{"formula": "reidite (ZrSiO4)", "sg": "I41/a", "case": "(001) surface, 10.5 Å film", "xc": "MACE-MPA-0+D3(BJ) (machine-learned potential)", "specific surface energy [J/m²]": 1.20}